compound  space group  case  functional  remark  result
PbSi2O5  Pnma  -  r2SCAN meta-GGA  -  formation enthalpy -2.6 eV atom⁻¹
CsAs2S3  #59  -  r2SCAN+rVV10  -  shear elastic modulus 3 GPa; E-modulus 9 GPa
CaGeB2O6  #15  -  r2SCAN meta-GGA  -  formation enthalpy -2.5 eV atom⁻¹
CuMnSe2  #122  -  the study of a magnetic slab (r2SCAN)  -  surface moment enhancement Δm of the element with the largest magnetic moment -0.14 μ_B
Ba2Sc8In2Si2O3  I4/mmm  -  r2SCAN meta-GGA  -  theoretical band gap E_g 0.0 eV
(001)-oriented Zn3Sn(CN2)4 surface  #5  -  r2SCAN meta-GGA  perhaps lowered by a distortion  surface formation energy 0.2 J m-2
BaY2Pd3  #63  -  r2SCAN meta-GGA  -  net magnetic moment μ 0.0 μ_B/atom
(1-20)-oriented LiZn4AuSi4F30 surface  #2  -  HSE06, as a correction to r2SCAN+rVV10  -  ionization energy (HSE06) 11.34 eV; HSE06 electron affinity of the most stable surface 8.71 eV
K6Fe6SnSi17O48  P1  -  r2SCAN+U  -  formation enthalpy -2.7 eV atom⁻¹
(31-1)-oriented Ge2Ta2O9 surface  #15  -  r2SCAN meta-GGA  -  surface formation energy 1.0 J m-2
ScHf2InN  P4/mmm  face: (0 0 1)  a learned potential, on slabs that it relaxed and DFT didn't  -  ⟨γ⟩_Wulff (MLIP-relaxed slabs, not DFT-relaxed) 1.89 J m-2; Wulff area fraction of the main facet family from slabs relaxed with a machine-learning potential but not with DFT 32 %; flatness of the Wulff construction from slabs optimized with a machine-learned interatomic potential and not with DFT 1.07; equilibrium morphology elongation (slabs optimised with an ML potential, not with DFT) 1; equilibrium morphology sphericity (slabs optimised by ML potential, not by DFT) 0.95; relative area of the {001} form in the equilibrium morphology (slabs optimised with a machine-learning force field, not by DFT) 16 %
CuZn2NiS4  I-42m  (112) surface  r2SCAN meta-GGA  -  surface formation energy 0.7 J m-2